Calculated properties

Crystal  Symmetry  Case  Method  Remark  Result
tetragonal GaNi8  I4/mmm, no. 139  -  r2SCAN meta-GGA  doubtful: two programs disagree under PBEsol  density 9.252 g/cm³
monoclinic Sn2AgLi3O6  P21, no. 4  -  SevenNet-0 (machine-learned potential)  -  bulk modulus 56 GPa
monoclinic La4N2Te3  C2/c, no. 15  at the lattice parameters of La4N2Se3  N12-SX  -  calculated smallest direct gap 1.646 eV
tetragonal RhIr2V  P4/mmm, no. 123  -  BEEF-vdW  -  elastic constant C13 196.6 GPa; elastic constant C33 458.0 GPa; elastic constant C44 233.3 GPa; Poisson's ratio (Hill average) 0.228; longitudinal speed of sound in a polycrystal 5.832 km/s; transverse speed of sound in a polycrystal 3.463 km/s
rhombohedral Rh3Mg3Ge  R-3m, no. 166  -  HSE06 hybrid DFT  without LO-TO splitting  top optical phonon 384 cm-1
tetragonal PtVTi2  P4/mmm, no. 123  at the lattice parameters of Hf2VPt  GGA-PBEsol  -  resistivity times mean free path, ρλ (in the basal plane) 7.304 10⁻¹⁶ Ω m²; resistivity times mean free path, ρλ (along c) 13.46 10⁻¹⁶ Ω m²
trigonal ReNbS3Se  P3m1, no. 156  -  rVV10  -  energy of formation -0.72 eV/atom
monoclinic La4NAsSb2  P2/m, no. 10  -  PET-OMAD-S (machine-learned potential)  -  volume 28.4 Å³/atom
orthorhombic CoCeSi3  Fmm2, no. 42  -  r2SCAN+rVV10  -  density of states within about 0.4 eV of the Fermi level 1.153 states/eV per atom
YSc3  P63/mmc  -  GGA-PBEsol  -  volume 25.5 Å³/atom
trigonal CdBa2O3  P-3m1, no. 164  -  DFT-LDA  -  volume 17.3 Å³/atom
monoclinic Sn2ZrHfS8  C2/m, no. 12  -  DFT-LDA  -  density of states within about 0.4 eV of the Fermi level 0.196 states/eV per atom